{"compound": "Ag₂O₆PV", "space_group": "No. 12", "system": "(201) facet", "method": "HSE06, as a correction to r²SCAN", "remark": "the crystal distorts in a learned potential", "electron affinity (EA) from the HSE06 hybrid functional [eV]": 4.19, "ionisation energy calculated with HSE06 [eV]": 7.65}
{"compound": "HfZr3O8", "space_group": "I-42m", "system": "(112) surface", "method": "HSE06, as a correction to r²SCAN", "electron affinity (EA) from the HSE06 hybrid functional [eV]": 2.39, "ionisation energy calculated with HSE06 [eV]": 8.25}
{"compound": "Lu₂MoO₆", "space_group": "No. 15", "system": "(110) facet", "method": "HSE06, as a correction to r²SCAN", "remark": "about 1.5 eV less on a face of like energy", "electron affinity (EA) from the HSE06 hybrid functional [eV]": 5.59, "ionisation energy calculated with HSE06 [eV]": 9.04}
{"compound": "MgTa2O6", "space_group": "P42/mnm", "system": "(110) surface", "method": "HSE06, as a correction to r²SCAN", "electron affinity (EA) from the HSE06 hybrid functional [eV]": 4.18, "ionisation energy calculated with HSE06 [eV]": 8.64}